Simulation summary

| Formula | Space group | Theory | Long-wavelength index of refraction | Electronic part of the relative permittivity (ε_el) | Optical constant n at 589 nm | Long-wavelength refractive-index anisotropy | Δn at 589 nm | Threshold energy for direct absorption of 1 per micrometer [eV] |
|---|---|---|---|---|---|---|---|---|
| Sr3SnSe4 | #25 | r2SCAN+rVV10 shifted to the HSE06 gap | 2.75 | 7.59 | 3.05 | 0.372 | 0.467 | 1.11 |
| PdGeTe3 | #12 | r2SCAN+rVV10 shifted to the HSE06 gap | 3.72 | 13.8 | 4.38 | 0.390 | 1.961 | 1.07 |
| PbYCuSe2S | #63 | r2SCAN shifted to the HSE06 gap | 2.99 | 8.92 | 3.35 | 0.089 | 0.120 | 2.53 |
| Bi2CdO2Se2 | #137 | r2SCAN shifted to the HSE06 gap with spin–orbit coupling | 3.08 | 9.48 | 3.75 | 0.239 | 0.508 | 1.77 |